Simulation summary

## SrGaSb (P3m1)
TASK results
calculated band-gap energy: 0.61 eV